DFT results

At the PBEsol level, InAu3O2(0001) surface (space group #166) (t_film = 6.8 Å) shows an E_vac − E_VBM of 4.8 eV. At the LDA level, TiMo2(010) surface (space group #69) (t_film = 6.9 Å) shows a mean density of states in a window of roughly ±0.2 eV centred on EF of 1.350 states/eV per atom.